Compound & Space group & Case & Functional & Remark & Result \\
\hline
AlCpI adsorbed on Al/Ir-terminated IrAl(110) & - & - & rev-vdW-DF2 & - & aluminum–iodine bond length in the adsorbate 2.53 Å \\
Rh thermal ALD on Rh(111) with Rh(acac)(COD) as the precursor and O3 as the co-reactant & - & doses: 10 Pa for 2 s then 100 Pa for 10 s, with 5 s purges, acac: acetylacetonate, cod: 1,5-cyclooctadiene & a mean-field microkinetic model on rev-vdW-DF2 (worse than guessing on published processes) & this model missed its lab check; depends on steps whose barriers are unknown; the model has no sink for the precursor's carbon, so any that stays limits growth; rests on which adsorbates are assumed to crowd each other; the precursor may go on decomposing, so the real window may end far lower; the film may be impure & ALD window lower temperature limit, 50–400 °C scan 175 °C \\
bare monoclinic HfO2(-111) & - & intact adsorbed HfCp(NMe2)3, coverage 0.76 per nm² & r²SCAN on r²SCAN+rVV10 geometries & - & vacuum level with the adsorbate relative to that of the adsorbate-free surface -0.65 eV \\
pristine AlN(10-10) & - & surface N atom (bonded to H and 3 Al; level with the adsorbate-free surface's top heavy atom) beside reacted H2O (split into OH (on Al) and H (on N)), coverage 1.08 per nm² & r²SCAN ΔSCF on r²SCAN+rVV10 geometries & its lab check passed, but had no case like this; other products may be lower & binding energy E_b of the nitrogen 1s level with respect to the vacuum level of the surface without adsorbates (calibrated to one measured line) 402.26 eV; binding energy offset of the nitrogen 1s photoemission peak from the substrate's own peak 1.15 eV; initial-state contribution to the N 1s core-level shift relative to the substrate peak 0.34 eV; final-state contribution to the N 1s core-level shift relative to the substrate peak 0.81 eV \\
monoclinic gallium oxide & - & Li-on-Ga substitution, on the Ga site with 4 O neighbours at a mean 1.84 Å, net spin 3 μB at charge +1 and 2 μB at charge 0, in a metastable form at charge 0 & r2SCAN & the spin is unsure; the host also self-traps holes; from an extrapolated curve; such barriers missed their lab check, and real ones can be far lower & height of the crossing point above the initial-state minimum in the configuration coordinate diagram, hole capture at q = 0 0.07 eV; Marcus activation energy for hole capture by the defect in charge state 0 0.07 eV \\
C in place of one Si atom 0.3 Å below the Si-terminated C49-TiSi2(021) surface & - & axes a < c < b, C relaxes off the site & rev-vdW-DF2 & the real surface would probably be partly covered by its own adatoms & height of C relative to the top atomic plane of the clean surface -1.03 Å; deviation of the carbon atom from the regular lattice position 1.86 Å; r(C–nearest Si) 1.91 Å; r(C–nearest Ti) 2.02 Å; net charge on carbon (Bader partitioning) -1.94 e; maximum displacement of the host atoms 0.23 Å \\
transition state for diffusion of N into the Al-terminated θ-CuAl2(001) surface & - & the most weakly bound atom of an adsorbed layer of 9.6 N atoms/nm² (7 per cell), with the others left on the surface, between its most stable site up to 2.15 Å deep and that 2.15 to 4.3 Å deep & rev-vdW-DF2 & the layer reconstructs the surface, and other reconstructions may be lower; a whole plane shifted sideways, so it may depend on the slab's size; the saddle leads to a state with another adatom moved & largest atomic displacement in the host lattice caused by all the cell's nitrogen atoms together 1.41 Å; lattice distortion energy of the host per cell, induced by all N atoms together 3.84 eV \\
substitutional Br at a site 2.2 Å below the Ir(111) surface & - & - & RPBE on rescaled rev-vdW-DF2 geometries & the same calculation in rev-vdW-DF2 missed its lab check on pure metals & Br_Ir defect formation energy with chemical potentials fixed by gas-phase HBr minus ½ H2 for Br and the elemental solid for Ir 4.93 eV; energy change on moving the impurity to this site from an equivalent site 4.4 Å below the surface -0.39 eV \\
Pca2₁ HfO2 with 3.12% Mg on cation sites, compensated by vacancies on 1.56% of O sites & - & (111) film at -2% biaxial strain, one quasi-random Hf31MgO63 cell, uniform polarization reversal through the tetragonal structure & PBEsol & the same calculation in r2SCAN+rVV10 missed its lab check; real films switch at far lower fields & intrinsic coercive field from the maximum slope of the switching path, forward 13.9 MV/cm; intrinsic coercive field for backward switching, from the steepest slope of the energy path 10.9 MV/cm \\
titanium nitride (TiN) & Fm-3m & Fe-on-Ti substitution, rich limits set by the pure elements or spontaneous vacancies, ignoring other compounds & r2SCAN & not checked against measurements & Fe impurity formation energy in the Ti-rich limit, referenced to bulk Fe 2.77 eV; Fe impurity formation energy in the N-rich limit, referenced to bulk Fe 0.55 eV \\
Y3Ir intermetallic & Pnma & r2SCAN structure, axes c < a < b & PBEsol + Boltzmann transport with a constant mean free path & the same calculation in r2SCAN missed its lab check; a component's sign depends on the scattering that is assumed & ordinary low-field Hall coefficient R_H for B ∥ a at 295 K (negative for electrons) 5.99 ×10⁻¹⁰ m³/C; ordinary Hall effect (OHE) coefficient in a weak b-axis magnetic field at 295 K (negative for electrons) 0.792 ×10⁻¹⁰ m³/C; R_H (ordinary, B → 0, B ∥ c, T = 295 K, negative if electron-like) -3.80 ×10⁻¹⁰ m³/C; orientationally averaged weak-field ordinary Hall coefficient at 295 K 0.994 ×10⁻¹⁰ m³/C \\
tetragonal (P42/nmc) ZrO2 & - & stress-free & r²SCAN+rVV10 & - & theoretical E_g 4.60 eV \\